{"compound": "CdZn5S4Se2", "space_group": "P3m1", "method": "mBJ", "calculated widest gap near the Fermi level [eV]": 2.699, "calculated gap between filled and empty levels [eV]": 2.699}
{"compound": "WMo3S8", "space_group": "Cm", "method": "PBE", "calculated band gap [eV]": 0.9}
{"compound": "CsKCl2", "space_group": "No. 123", "method": "GW (G₀W₀@PBE)", "calculated band gap [eV]": 7.4}
{"compound": "WMoSe4", "space_group": "Pmma", "system": "sheet, 3 layers", "method": "PET-MAD-S 1.6+D3(BJ) (machine-learned potential)", "cleavage energy [J/m2]": 0.5}
{"compound": "CuBS2", "space_group": "I-42d", "system": "(110) surface, 5.3 Å film", "method": "PBE+U", "remark": "doubtful: it includes the strain energy of another functional's geometry", "surface energy [J/m2]": 0.3}
{"compound": "TaNbSb2", "space_group": "No. 44", "system": "(010) surface, 7.4 Å film", "method": "PBEsol", "mean distance to the nearest neighbour [Å]": 2.753, "distance between the film's outermost nuclei [Å]": 6.061, "shortest distance between two atoms [Å]": 2.626}
{"compound": "Ge5SiN8", "space_group": "No. 166", "system": "substitutional O impurity at the N site (O(N)) (next to 4 Ge), 1 in 16", "method": "PBE", "lattice constant a [Å]": 5.850, "lattice constant c [Å]": 14.29, "mean distance from the doped site to its 4 nearest neighbours [Å]": 2.050, "change in volume per atom [%]": 1.522}
{"compound": "BaLaFe2O6", "space_group": "Fm-3m", "method": "LDA", "bulk modulus [GPa]": 198}
{"compound": "Ta2Te", "space_group": "No. 129", "system": "free-standing 2D crystal, 2 layers", "method": "rev-vdW-DF2", "mean distance to the nearest neighbour [Å]": 2.882, "height between the outermost atoms [Å]": 18.67, "mean spacing of the layers [Å]": 10.95}
{"compound": "LiNiO2 (lithium nickel oxide)", "space_group": "No. 141", "system": "(001) surface, 6.2 Å film", "method": "r²SCAN", "remark": "doubtful: it includes the strain energy of another functional's geometry", "surface energy [J/m2]": 1.6}
{"compound": "Nb4AlC3", "space_group": "P63/mmc", "method": "r²SCAN", "density of states within about 0.4 eV of the Fermi level [states/eV per atom]": 0.307}
{"compound": "NbRu2Al", "space_group": "No. 225", "system": "(110) surface, 6.6 Å film", "method": "PBEsol", "remark": "doubtful: it includes the strain energy of another functional's geometry", "surface energy [J/m2]": 2.8}